DFT results

Calculations on a Si dangling bond (backed by three Si, a centre of the Pb family) near the interface of Si4O5N2 on (001)-oriented Si (0.9 Å into the Si from interface 1, total charge -1, reaction: Si-H + H in a bond of the channel → bare Si + H2) with r2SCAN (remark: one path at one site in one model; the bonds that change differ from those named; the same calculation in HSE06 missed its lab check) yield an energy of the initial state relative to the neutral dangling bond alone, H2 in the gas and an electron at the conduction edge of Si of 0.22 eV, an energy of the transition state relative to the neutral dangling bond alone, H2 in the gas and an electron at the conduction edge of Si of 0.86 eV and an energy of the final state relative to the neutral dangling bond alone, H2 in the gas and an electron at the conduction edge of Si of 0.64 eV. Calculations on the •Si≡Si3 defect near the Si2N2O/Si(001) interface (1.0 Å into the Si from interface 2, total charge -1, reaction: Si-H + H in a bond of the channel → bare Si + H2) with r2SCAN (remark: one path at one site in one model; the bonds that change differ from those named; the same calculation in HSE06 missed its lab check) yield an energy of the initial state relative to the neutral dangling bond alone, H2 in the gas and an electron at the conduction edge of Si of -0.44 eV and an energy of the transition state relative to the neutral dangling bond alone, H2 in the gas and an electron at the conduction edge of Si of 1.51 eV. Calculations on a Si dangling bond (backed by three Si, a model of the Pb1 centre) near the interface of SiO2 layer on Si(001) (model no. 2) (1.1 Å into the Si from interface 2, total charge -1, reaction: Si-H + H in a bond of the channel → bare Si + H2) with r2SCAN (remark: one path at one site in one model; the bonds that change differ from those named; the same calculation in HSE06 missed its lab check) yield an energy of the initial state relative to the neutral dangling bond alone, H2 in the gas and an electron at the conduction edge of Si of 0.37 eV, an energy of the transition state relative to the neutral dangling bond alone, H2 in the gas and an electron at the conduction edge of Si of 0.99 eV and an energy of the final state relative to the neutral dangling bond alone, H2 in the gas and an electron at the conduction edge of Si of 0.33 eV.